formula; space group; method; VB1–VB2 splitting [eV]
triclinic Cs2ThS4H2; P-1; r²SCAN+rVV10; 0.09
rhombohedral GaGeSe; R-3m; r²SCAN+rVV10; 0.03